Computed values

## ScNi2Zn2 (#12)
r2SCAN meta-GGA results
states at the Fermi level per eV per atom of its element (Sc 3d): 0.67
states at the Fermi level per eV per atom of its element (Ni 3d): 0.51
states at the Fermi level per eV per atom of its element (Zn 3d): 0.008